Computed values

We ran PBEsol on r2SCAN+rVV10 geometries on an unsupported (10-10) nanosheet of 6 cation layers taken from the wurtzite polymorph of AlN (P6_3mc) (1 Ga (on Al) per 92 Å² 3×2 cell, clean faces, dopants in the first cation layer) (remark: not checked against measurements) and found that its solution energy (taking up wurtzite GaN and giving off wurtzite AlN) is -0.314 eV per Ga and its Δ(E_vac,near − E_vac,far) on doping (faces near to and far from the dopants) is 0.04 eV.